First-principles data

PET-OMat-S (machine-learned potential) gives Cu$_{2}$Ga$_{2}$SeTe$_{3}$ in #5 (-3.6% biaxial strain parallel to (001), zero out-of-plane strain) an energy relative to the unstrained cell of 27.31 meV/atom and a mean in-plane stress, positive in tension of -4.904 GPa.
r2SCAN+D3(BJ) predicts that GaBP$_{2}$ in #160 (under uniaxial strain of +1.5% in the [1$\bar{1}$00] direction) has an energy relative to the unstrained cell of 2.157 meV/atom and a uniaxial stress, positive in tension of 2.959 GPa.
rVV10 gives Mg$_{2}$Al$_{2}$Te$_{4}$Se in #164 (under uniaxial strain of +1% in the [1$\bar{1}$00] direction) an energy relative to the unstrained cell of 0.500 meV/atom and a uniaxial stress, positive in tension of 0.545 GPa.
r²SCAN gives GeSi7 in Cm (-1.6% biaxial strain in the (001) plane) an energy relative to the unstrained cell of 6.662 meV/atom and a mean in-plane stress, positive in tension of -3.323 GPa.
r²SCAN predicts that MgBeGe$_{2}$P$_{4}$ in #82 (-2% equibiaxial strain in (110)) has an energy relative to the unstrained cell of 8.428 meV/atom and a mean in-plane stress, positive in tension of -3.463 GPa.
rVV10 gives BiSBr (bismuth sulfide bromide) in #11 (-0.8% equibiaxial strain in (100)) an energy relative to the unstrained cell of 0.503 meV/atom and a mean in-plane stress, positive in tension of -0.338 GPa.
DFT-LDA gives 1T-SnSSe (under uniaxial strain of +2% in the [11$\bar{2}$0] direction) an energy relative to the unstrained cell of 2.725 meV/atom and a uniaxial stress, positive in tension of 1.924 GPa.
GGA-PBEsol predicts that AgBi3S6 in P-1 (+1.6% uniaxial strain along [010], other dimensions held) has an energy relative to the unstrained cell of 2.161 meV/atom and a uniaxial stress, positive in tension of 1.784 GPa.
GGA-PBEsol predicts that InGaBP$_{3}$ in #156 (under uniaxial strain of -2% in the [0001] direction) has an energy relative to the unstrained cell of 4.659 meV/atom and a uniaxial stress, positive in tension of -3.919 GPa.
r2SCAN+D3(BJ) gives 1T-platinum(IV) sulfide (+0.75% shear deformation between [1$\bar{1}$00] and [0001]) an energy relative to the unstrained cell of 0.091 meV/atom and a shear stress of 0.203 GPa.
r²SCAN gives B$_{2}$NP in #160 (+4.5% biaxial strain parallel to (10$\bar{1}$0), zero out-of-plane strain) an energy relative to the unstrained cell of 59.62 meV/atom and a mean in-plane stress, positive in tension of 21.97 GPa.
r2SCAN-L predicts that Ga$_{2}$SiS in #122 (+2% strain along the [100] axis, no transverse cell relaxation) has an energy relative to the unstrained cell of 2.145 meV/atom and a uniaxial stress, positive in tension of 1.933 GPa.